Simulation summary

MoO2Br2 adsorbed on a full inhibitor layer of bis(dimethylamino)dimethylsilane (bound by SiMe2(NMe2)2 → SiC4H12N* + C2H6N*; 1.1 per nm²), less one molecule per cell, on clean (100) surface of TiN (1.78 nm² surface unit cell) was studied in r2SCAN+rVV10 (remark: its electronic state is in doubt), where its minimum interatomic distance between Mo of the adsorbed molecule and N of the substrate surface equals 2.05 Å, its minimum interatomic distance between O of the adsorbed molecule and Ti of the substrate surface equals 1.90 Å, its h(Mo) of the precursor above the uppermost heavy atom of the unperturbed layer equals -1.0 Å and its q_Bader of the adsorbed molecule equals -1.66 e.

Within r2SCAN+rVV10, MoF6 adsorbed on AlN(0001) with 3/4 ML NH2 and 1/4 ML NH3 on the top-layer Al atoms (1.00 nm² surface unit cell) (remark: includes a surface proton's move; the polar slab has an unscreened field) is found to have a minimum interatomic distance between Mo of the adsorbed molecule and N of the substrate surface of 1.79 Å, a minimum interatomic distance between F of the adsorbed molecule and H of the substrate surface of 1.56 Å, a largest relative Mo–F bond length change (elongation) in the adsorbed molecule of 14 % and a q_Bader of the adsorbed molecule of -1.07 e.

MoCl5 adsorbed on amorphous Si2N2O with 1.7 NH2, 3.4 OH and 3.4 NH per nm² (1.18 nm² cell) was studied in r2SCAN+rVV10 (remark: includes a surface proton's move; one patch of a glass that a learned potential made; the slab has a lower form), where its minimum interatomic distance between Mo of the adsorbed molecule and N of the substrate surface equals 1.91 Å, its minimum interatomic distance between Cl of the adsorbed molecule and H of the substrate surface equals 2.00 Å, its largest relative Mo–Cl bond length change (elongation) in the adsorbed molecule equals 12 % and its q_Bader of the adsorbed molecule equals -0.55 e.